When a Ga atom (bonded to 4 O at 1.81 to 2.02 Å) in amorphous Ga-Zn oxide (Ga:Zn = 5:1) (defect-free, quenched sample 8) is calculated with HSE06 on r2SCAN geometries (remark: such values missed their lab check; a learned potential made the glass), the ⁷¹Ga quadrupolar coupling constant C_Q is 40.1 MHz.
When a Ga atom (bonded to 4 O; 2.61 Å from the defect) at interstitial H (charge -1; as a hydroxyl; nearest metals In at 2.5 Å, Ga at 2.6 Å, Ga at 2.6 Å, In at 3.0 Å and Ga at 3.2 Å) in a-InGaO (In:Ga = 1:5) is calculated with LAK on r2SCAN geometries (remark: such values missed their lab check; a learned potential made the glass; metals trap two of the electrons, and in HSE06 such forms are almost never as stable as charge +1), the ⁷¹Ga quadrupolar coupling constant C_Q is 25.1 MHz.
We ran DFT (r2SCAN) on a Ga atom (bonded to 4 O; 3.48 Å from the defect) at interstitial H (charge +1; as a hydroxyl; nearest metals Ga at 2.3 Å, Ga at 2.5 Å, Ga at 2.5 Å, Ga at 2.7 Å and Zn at 2.8 Å) in a-GaZnO (Ga:Zn = 2:1) (remark: such values missed their lab check; a learned potential made the glass; includes a lasting rearrangement of the glass) and found that its ⁷¹Ga quadrupolar coupling constant C_Q is -11.1 MHz and its η_Q is 0.88.
We ran HSE06 on r2SCAN geometries on a Ga atom (bonded to 4 O; 3.20 Å from the defect) at interstitial H (charge -1; as a hydroxyl; nearest metals Ga at 2.3 Å, Ga at 2.4 Å, Ga at 2.6 Å, Ga at 2.7 Å and Ga at 2.8 Å) in a-InGaZnO (In:Ga:Zn = 1:4:1) (remark: such values missed their lab check; a learned potential made the glass; metals trap two of the electrons, and in HSE06 such forms are almost never as stable as charge +1; includes a lasting rearrangement of the glass) and found that its ⁷¹Ga quadrupolar coupling constant C_Q is 21.1 MHz.
When a Ga atom (bonded to 5 O; 2.64 Å from the defect) at an O vacancy holding two H (charge +2; as one H on metal and a hydroxyl; the missing O was bonded to 3 Ga; nearest metals Ga at 1.8 Å, Ga at 2.3 Å, Ga at 2.7 Å, Ga at 3.0 Å and Ga at 3.0 Å) in a-InGaO (In:Ga = 1:2) is calculated with DFT (r2SCAN) (remark: such values missed their lab check; a learned potential made the glass; the sign means little, as η is near 1), the ⁷¹Ga quadrupolar coupling constant C_Q is 8.4 MHz and the η_Q is 0.98.
When a Ga atom (bonded to 4 O; to 5 O without the defect; 2.74 Å from the defect) at interstitial H (charge -1; as H on metal; nearest metals Ga at 1.5 Å, Ga at 2.2 Å, Ga at 2.7 Å, Ga at 2.8 Å and Ga at 2.9 Å) in Ga₂O₃ with an amorphous structure is calculated with LAK on r2SCAN geometries (remark: such values missed their lab check; a learned potential made the glass; usually not the lowest form at this charge), the ⁷¹Ga quadrupolar coupling constant C_Q is -18.6 MHz.